DFT results

[SevenNet-l3i5 (machine-learned potential)] rock-salt NZr (Fm-3m), -0.8% uniaxial strain along [001]: wavenumber of the lowest-lying optical phonon at the Brillouin zone centre (negative if imaginary) = 452.4 cm⁻¹
[AM05] rock-salt GaN (Fm-3m): calculated smallest valence-to-conduction band gap at the same k-point = 2.764 eV [expt.: GaN (wurtzite, P63mc): band gap 3.42 eV (300 K)]
[GGA-PBE] RbTiOSe (Pmm2): calculated E_gap = 0.0 eV
[GGA-PBE] Al2CuNi (P-6m2): heat of formation = -0.3 eV atom⁻¹